First-principles data

As on Ga's site with added H near the interface of Al2O3 on cation-terminated In0.5Ga0.5As(001), interface 1 (cation-terminated upper (001) face of In₀.₅Ga₀.₅As under Al₂O₃), 0.6 Å into In₀.₅Ga₀.₅As by HSE06 (remark: one site in one model; the passivant doesn't stay bonded at the defect; includes a wider rearrangement of the stack; not checked against measurements) → EB for H relative to H_i 7.3 Å into In₀.₅Ga₀.₅As (EF at In₀.₅Ga₀.₅As VBM, EB > 0 bound) 0.56 eV, H trapping energy relative to the H interstitial 7.3 Å into In₀.₅Ga₀.₅As (positive = bound), EF at the gap center of In₀.₅Ga₀.₅As 1.08 eV, energy gained by moving H from an interstitial site 7.3 Å into In₀.₅Ga₀.₅As to the bound site, EF at the conduction-band edge of In₀.₅Ga₀.₅As 1.33 eV